Computed values

[LAK on r²SCAN geometries] a-InGaZnO4, Zn atom (neighbours O at 1.99, 2.04, 2.04, 2.10 and 2.25 Å; nearest metal Zn at 2.83 Å; 3.84 Å from the defect) at an O vacancy (charge +1; the missing O was bonded to 1 In, 1 Ga and 2 Zn; nearest metals Zn at 1.6 Å, Ga at 1.9 Å, Zn at 2.3 Å, In at 3.0 Å and Ga at 3.2 Å) (remark: a learned potential made the glass; the structure isn't a minimum in HSE06; this form is never the stable one in HSE06): site-projected s spin magnetisation (PAW sphere) = 0.003 electrons, l = 1 projected spin population in the atom's PAW augmentation sphere = 0.002 electrons, d spin density integrated over the atom's PAW sphere = 0.001 electrons
[LAK on r²SCAN geometries] amorphous In2O3, O atom (neighbours In at 2.04 Å (which has 3 O), In at 2.10 Å (5 O), In at 2.27 Å (5 O); 3.08 Å from the defect) at an O vacancy (charge +1; the missing O was bonded to 4 In; nearest metals In at 1.9 Å, In at 2.2 Å, In at 2.2 Å, In at 2.7 Å and In at 4.0 Å) (remark: a learned potential made the glass; it may ionize in a larger cell; this form is never the stable one in HSE06): site-projected s spin magnetisation (PAW sphere) = 0.004 electrons, l = 1 projected spin population in the atom's PAW augmentation sphere = 0.054 electrons
[LAK on r²SCAN geometries] amorphous Ga2O3, H atom (neighbours Ga at 1.65 Å (which has 5 O), Ga at 1.81 Å (3 O); nearest O at 2.45 and 2.54 Å) at an O vacancy holding one H (charge 0; as H on metal; the missing O was bonded to 3 Ga; nearest metals Ga at 1.7 Å, Ga at 1.8 Å, Ga at 1.9 Å, Ga at 3.3 Å and Ga at 3.3 Å) (remark: a learned potential made the glass; this form is never the stable one in HSE06): site-projected s spin magnetisation (PAW sphere) = 0.023 electrons
[r2SCAN] amorphous In-Ga-Zn oxide (In:Ga:Zn = 1:1:4), H atom (neighbours Zn at 1.80 Å (which has 3 O), Zn at 1.87 Å (4 O); nearest O at 2.13 and 2.31 Å) with the most spin in its sphere at an O vacancy holding two H (charge +1; as two H on metals; the missing O was bonded to 2 In and 2 Zn; nearest metals Zn at 2.0 Å, In at 2.0 Å, Zn at 2.2 Å, In at 2.9 Å and Ga at 3.0 Å) (remark: a learned potential made the glass; the structure isn't a minimum in HSE06; this form is never the stable one in HSE06): site-projected s spin magnetisation (PAW sphere) = 0.188 electrons
[LAK on r²SCAN geometries] amorphous In-Ga-Zn oxide (In:Ga:Zn = 3:1:1), In atom (neighbours O at 2.05, 2.11, 2.21 and 2.27 Å; nearest metal Zn at 2.79 Å; 2.06 Å from the defect) with the most spin in its sphere at an O vacancy (charge +1; the missing O was bonded to 2 In and 2 Zn; nearest metals Zn at 1.7 Å, In at 2.1 Å, Zn at 2.3 Å, In at 2.4 Å and In at 3.8 Å) (remark: a learned potential made the glass; it may ionize in a larger cell; this form is never the stable one in HSE06): site-projected s spin magnetisation (PAW sphere) = 0.086 electrons, l = 1 projected spin population in the atom's PAW augmentation sphere = 0.062 electrons, d spin density integrated over the atom's PAW sphere = 0.009 electrons
[LAK on r²SCAN geometries] non-crystalline In–Ga–Zn oxide with [In]:[Ga]:[Zn] = 1:3:2, Ga atom (neighbours O at 1.84, 1.84 and 1.89 Å; H at 1.97 Å; nearest metal Ga at 2.85 Å; 1.79 Å from the defect) at an O vacancy holding one H (charge 0; as H on metal; the missing O was bonded to 3 Ga; nearest metals Ga at 1.8 Å, Ga at 1.8 Å, Ga at 2.0 Å, Ga at 3.5 Å and Zn at 3.5 Å) (remark: a learned potential made the glass; it may ionize in a larger cell; this form is never the stable one in HSE06): site-projected s spin magnetisation (PAW sphere) = 0.031 electrons, l = 1 projected spin population in the atom's PAW augmentation sphere = 0.033 electrons, d spin density integrated over the atom's PAW sphere = 0.013 electrons
[LAK on r²SCAN geometries] non-crystalline In–Ga–Zn oxide with [In]:[Ga]:[Zn] = 5:1:6, O atom (neighbours Ga at 1.82 Å (which has 4 O), Zn at 1.87 Å (4 O), Zn at 1.95 Å (5 O); 2.42 Å from the defect) at interstitial H (charge 0; as H on metal; nearest metals Zn at 1.6 Å, Zn at 1.8 Å, Zn at 2.4 Å, Zn at 3.2 Å and Zn at 3.3 Å) (remark: a learned potential made the glass; the structure isn't a minimum in HSE06; this form is never the stable one in HSE06): site-projected s spin magnetisation (PAW sphere) = 0.004 electrons, l = 1 projected spin population in the atom's PAW augmentation sphere = 0.117 electrons
[HSE06 on r²SCAN geometries] In-Ga-O in the amorphous phase (In:Ga at. ratio 2:1), In atom (neighbours O at 2.10, 2.15, 2.16, 2.20, 2.25 and 2.46 Å; nearest metal In at 3.13 Å; 5.1 Å from the defect) at an O vacancy (charge +1; the missing O was bonded to 2 In and 1 Ga; nearest metals In at 1.8 Å, In at 2.1 Å, Ga at 2.6 Å, Ga at 3.2 Å and Ga at 3.4 Å) (remark: a learned potential made the glass; this form is never the stable one in HSE06): site-projected s spin magnetisation (PAW sphere) = 0.005 electrons, l = 1 projected spin population in the atom's PAW augmentation sphere = 0.003 electrons, d spin density integrated over the atom's PAW sphere = 0.001 electrons
[r2SCAN] non-crystalline In–Ga–Zn oxide with [In]:[Ga]:[Zn] = 1:4:1, O atom (neighbours Ga at 1.82 Å (which has 3 O), Zn at 1.94 Å (4 O), In at 2.14 Å (6 O); 2.84 Å from the defect) at an O vacancy (charge +1; the missing O was bonded to 3 Ga; nearest metals Ga at 1.7 Å, Ga at 2.0 Å, Ga at 2.1 Å, Ga at 2.8 Å and Ga at 3.4 Å) (remark: a learned potential made the glass; this form is never the stable one in HSE06): site-projected s spin magnetisation (PAW sphere) = 0.006 electrons, l = 1 projected spin population in the atom's PAW augmentation sphere = 0.049 electrons
[LAK on r²SCAN geometries] In-Zn-O in the amorphous phase (In:Zn at. ratio 1:3), O atom (neighbours In at 2.06 Å (which has 6 O), In at 2.07 Å (4 O), In at 2.25 Å (6 O); 2.73 Å from the defect) at an O vacancy (charge +1; the missing O was bonded to 1 In and 3 Zn; nearest metals In at 1.9 Å, Zn at 2.2 Å, Zn at 2.5 Å, Zn at 2.5 Å and In at 3.3 Å) (remark: a learned potential made the glass; it may ionize in a larger cell; this form is never the stable one in HSE06): site-projected s spin magnetisation (PAW sphere) = 0.008 electrons, l = 1 projected spin population in the atom's PAW augmentation sphere = 0.049 electrons
[LAK on r²SCAN geometries] non-crystalline In–Ga–Zn oxide with [In]:[Ga]:[Zn] = 1:2:1, O atom (neighbours Ga at 1.83 Å (which has 5 O), In at 2.08 Å (5 O), In at 2.35 Å (5 O); 3.04 Å from the defect) at an O vacancy (charge +1; the missing O was bonded to 1 In and 2 Ga; nearest metals In at 1.7 Å, Ga at 2.0 Å, Ga at 2.0 Å, Ga at 3.6 Å and Ga at 3.8 Å) (remark: a learned potential made the glass; this form is never the stable one in HSE06): site-projected s spin magnetisation (PAW sphere) = 0.007 electrons, l = 1 projected spin population in the atom's PAW augmentation sphere = 0.045 electrons
[LAK on r²SCAN geometries] non-crystalline In–Ga–Zn oxide with [In]:[Ga]:[Zn] = 1:3:6, Zn atom (neighbours O at 1.95, 1.99, 2.09, 2.13 and 2.43 Å; nearest metal Zn at 2.95 Å; 2.4 Å from the defect) at interstitial H (charge 0; as H on metal; nearest metals Zn at 1.8 Å, Zn at 2.4 Å, Ga at 2.7 Å, Ga at 2.8 Å and In at 3.3 Å) (remark: a learned potential made the glass; the structure isn't a minimum in HSE06; this form is never the stable one in HSE06): site-projected s spin magnetisation (PAW sphere) = -0.003 electrons, l = 1 projected spin population in the atom's PAW augmentation sphere = -0.002 electrons, d spin density integrated over the atom's PAW sphere = 0.004 electrons
[LAK on r²SCAN geometries] Ga-Zn-O in the amorphous phase (Ga:Zn at. ratio 1:5), Zn atom (neighbours O at 1.90, 1.96 and 2.06 Å; nearest metal Zn at 2.65 Å; 1.83 Å from the defect) with the most spin in its sphere at an O vacancy (charge +1; the missing O was bonded to 4 Zn; nearest metals Zn at 1.8 Å, Zn at 1.9 Å, Zn at 2.0 Å, Zn at 2.4 Å and Zn at 3.1 Å) (remark: a learned potential made the glass; this form is never the stable one in HSE06): site-projected s spin magnetisation (PAW sphere) = 0.065 electrons, l = 1 projected spin population in the atom's PAW augmentation sphere = 0.063 electrons, d spin density integrated over the atom's PAW sphere = 0.007 electrons
[LAK on r²SCAN geometries] In-Zn-O in the amorphous phase (In:Zn at. ratio 1:5), In atom (neighbours O at 2.11, 2.16, 2.17, 2.34, 2.35 and 2.43 Å; nearest metal Zn at 2.99 Å; 4.33 Å from the defect) at an O vacancy (charge +1; the missing O was bonded to 3 In; nearest metals In at 1.9 Å, In at 2.2 Å, In at 2.9 Å, Zn at 3.1 Å and Zn at 3.2 Å) (remark: a learned potential made the glass; it may ionize in a larger cell; this form is never the stable one in HSE06): site-projected s spin magnetisation (PAW sphere) = 0.003 electrons, l = 1 projected spin population in the atom's PAW augmentation sphere = 0.001 electrons, d spin density integrated over the atom's PAW sphere = 0.000 electrons
[r2SCAN] amorphous In-Ga oxide (In:Ga = 1:2), In atom (neighbours O at 2.05, 2.05, 2.07 and 2.16 Å; nearest metal Ga at 3.15 Å; 2.72 Å from the defect) at an O vacancy (charge +1; the missing O was bonded to 2 In and 1 Ga; nearest metals Ga at 1.9 Å, In at 2.7 Å, Ga at 3.0 Å, Ga at 3.2 Å and In at 3.2 Å) (remark: a learned potential made the glass; it may ionize in a larger cell; this form is never the stable one in HSE06): site-projected s spin magnetisation (PAW sphere) = 0.002 electrons, l = 1 projected spin population in the atom's PAW augmentation sphere = 0.000 electrons, d spin density integrated over the atom's PAW sphere = 0.000 electrons
[HSE06 on r²SCAN geometries] Ga-Zn-O in the amorphous phase (Ga:Zn at. ratio 2:1), Ga atom (neighbours O at 1.85, 1.85 and 1.95 Å; nearest metal Ga at 3.12 Å; 1.79 Å from the defect) with the most spin in its sphere at an O vacancy (charge +1; the missing O was bonded to 2 Ga and 1 Zn; nearest metals Ga at 1.8 Å, Zn at 2.4 Å, Ga at 3.0 Å, Ga at 3.1 Å and Ga at 3.2 Å) (remark: a learned potential made the glass; this form is never the stable one in HSE06): site-projected s spin magnetisation (PAW sphere) = 0.178 electrons, l = 1 projected spin population in the atom's PAW augmentation sphere = 0.135 electrons, d spin density integrated over the atom's PAW sphere = 0.004 electrons
[LAK on r²SCAN geometries] In-Zn-O in the amorphous phase (In:Zn at. ratio 1:1), O atom (neighbours Zn at 1.95 Å (which has 4 O), Zn at 1.97 Å (4 O), In at 2.10 Å (6 O), In at 2.38 Å (6 O); 2.36 Å from the defect) at interstitial H (charge 0; as H on metal; nearest metals Zn at 1.7 Å, Zn at 1.8 Å, In at 3.0 Å, In at 3.1 Å and Zn at 3.2 Å) (remark: a learned potential made the glass; the structure isn't a minimum in HSE06; this form is never the stable one in HSE06): site-projected s spin magnetisation (PAW sphere) = 0.005 electrons, l = 1 projected spin population in the atom's PAW augmentation sphere = 0.126 electrons
[HSE06 on r²SCAN geometries] non-crystalline In–Ga–Zn oxide with [In]:[Ga]:[Zn] = 3:2:1, In atom (neighbours O at 2.04, 2.05, 2.05 and 2.12 Å; nearest metal Ga at 3.28 Å; 2.5 Å from the defect) at an O vacancy (charge +1; the missing O was bonded to 3 In and 1 Ga; nearest metals In at 1.9 Å, In at 2.3 Å, In at 2.5 Å, Ga at 2.8 Å and In at 3.8 Å) (remark: a learned potential made the glass; it may ionize in a larger cell; this form is never the stable one in HSE06): site-projected s spin magnetisation (PAW sphere) = 0.009 electrons, l = 1 projected spin population in the atom's PAW augmentation sphere = 0.003 electrons, d spin density integrated over the atom's PAW sphere = 0.003 electrons
[r2SCAN] amorphous Ga-Zn oxide (Ga:Zn = 1:1), Zn atom (neighbours O at 1.94, 1.94, 1.98 and 2.15 Å; H at 1.87 Å; nearest metal Ga at 2.98 Å; 1.87 Å from the defect) at interstitial H (charge 0; as H on metal; nearest metals Zn at 1.8 Å, Zn at 1.9 Å, Zn at 3.0 Å, Ga at 3.2 Å and Zn at 3.3 Å) (remark: a learned potential made the glass; the structure isn't a minimum in HSE06; this form is never the stable one in HSE06): site-projected s spin magnetisation (PAW sphere) = -0.010 electrons, l = 1 projected spin population in the atom's PAW augmentation sphere = -0.003 electrons, d spin density integrated over the atom's PAW sphere = 0.073 electrons
[r2SCAN] In-Ga-O in the amorphous phase (In:Ga at. ratio 1:5), Ga atom (neighbours O at 1.85, 1.88, 1.92 and 2.00 Å; nearest metal Ga at 3.18 Å; 1.77 Å from the defect) at an O vacancy (charge +1; the missing O was bonded to 1 In and 2 Ga; nearest metals Ga at 1.8 Å, In at 2.0 Å, Ga at 2.5 Å, Ga at 3.4 Å and Ga at 3.5 Å) (remark: a learned potential made the glass): site-projected s spin magnetisation (PAW sphere) = 0.026 electrons, l = 1 projected spin population in the atom's PAW augmentation sphere = 0.018 electrons, d spin density integrated over the atom's PAW sphere = 0.004 electrons
[r2SCAN] non-crystalline In–Ga–Zn oxide with [In]:[Ga]:[Zn] = 1:1:2, H atom (neighbours Zn at 1.78 Å (which has 5 O); nearest O at 2.14 and 2.38 Å) with the most spin in its sphere at interstitial H (charge 0; as H on metal; nearest metals Zn at 1.8 Å, Ga at 2.7 Å, Zn at 2.9 Å, In at 2.9 Å and In at 3.2 Å) (remark: a learned potential made the glass; the structure isn't a minimum in HSE06; this form is never the stable one in HSE06): site-projected s spin magnetisation (PAW sphere) = 0.279 electrons
[LAK on r²SCAN geometries] non-crystalline In–Ga–Zn oxide with [In]:[Ga]:[Zn] = 3:1:2, In atom (neighbours O at 2.08, 2.10, 2.13, 2.16, 2.21 and 2.47 Å; nearest metal In at 3.12 Å; 5.01 Å from the defect) at an O vacancy (charge +1; the missing O was bonded to 2 In, 1 Ga and 1 Zn; nearest metals In at 1.7 Å, In at 1.9 Å, Ga at 2.2 Å, Zn at 3.0 Å and Ga at 3.4 Å) (remark: a learned potential made the glass; it may ionize in a larger cell; this form is never the stable one in HSE06): site-projected s spin magnetisation (PAW sphere) = 0.002 electrons, l = 1 projected spin population in the atom's PAW augmentation sphere = 0.001 electrons, d spin density integrated over the atom's PAW sphere = 0.001 electrons
[HSE06 on r²SCAN geometries] non-crystalline In–Ga–Zn oxide with [In]:[Ga]:[Zn] = 4:1:1, In atom (neighbours O at 2.05, 2.09 and 2.14 Å; nearest metal Zn at 3.14 Å; 1.86 Å from the defect) with the most spin in its sphere at an O vacancy holding one H (charge 0; as H on metal; the missing O was bonded to 1 In and 2 Ga; nearest metals In at 1.9 Å, Zn at 2.0 Å, In at 2.4 Å, In at 2.5 Å and Ga at 3.4 Å) (remark: a learned potential made the glass; the structure isn't a minimum in HSE06; this form is never the stable one in HSE06): site-projected s spin magnetisation (PAW sphere) = 0.133 electrons, l = 1 projected spin population in the atom's PAW augmentation sphere = 0.094 electrons, d spin density integrated over the atom's PAW sphere = 0.001 electrons
[r2SCAN] Ga-Zn-O in the amorphous phase (Ga:Zn at. ratio 5:1), Zn atom (neighbours O at 1.96, 1.96, 2.00 and 2.12 Å; H at 1.93 Å; nearest metal Ga at 2.83 Å; 1.93 Å from the defect) at interstitial H (charge 0; as H on metal; nearest metals Zn at 1.9 Å, Ga at 2.2 Å, Ga at 2.8 Å, Ga at 2.9 Å and Ga at 3.0 Å) (remark: a learned potential made the glass; this form is never the stable one in HSE06): site-projected s spin magnetisation (PAW sphere) = -0.008 electrons, l = 1 projected spin population in the atom's PAW augmentation sphere = -0.002 electrons, d spin density integrated over the atom's PAW sphere = 0.036 electrons
[HSE06 on r²SCAN geometries] Ga-Zn-O in the amorphous phase (Ga:Zn at. ratio 1:2), Ga atom (neighbours O at 1.83, 1.90 and 1.93 Å; nearest metal Ga at 2.73 Å; 1.97 Å from the defect) with the most spin in its sphere at an O vacancy (charge +1; the missing O was bonded to 1 Ga and 3 Zn; nearest metals Ga at 2.0 Å, Zn at 2.2 Å, Zn at 2.3 Å, Zn at 2.7 Å and Zn at 3.3 Å) (remark: a learned potential made the glass; this form is never the stable one in HSE06): site-projected s spin magnetisation (PAW sphere) = 0.121 electrons, l = 1 projected spin population in the atom's PAW augmentation sphere = 0.105 electrons, d spin density integrated over the atom's PAW sphere = 0.009 electrons